According to the study of doping limits (r²SCAN, against HSE06's band edges), SnZnCu2Te2Se2 [P1] has a p-type doping limit above the VBM of -0.04 eV and an n-type doping limit below the conduction band minimum of 0.40 eV.
At the r²SCAN level, Cs2ZnZrSe4 [Fddd] shows a ΔHf of -1.4 eV atom⁻¹.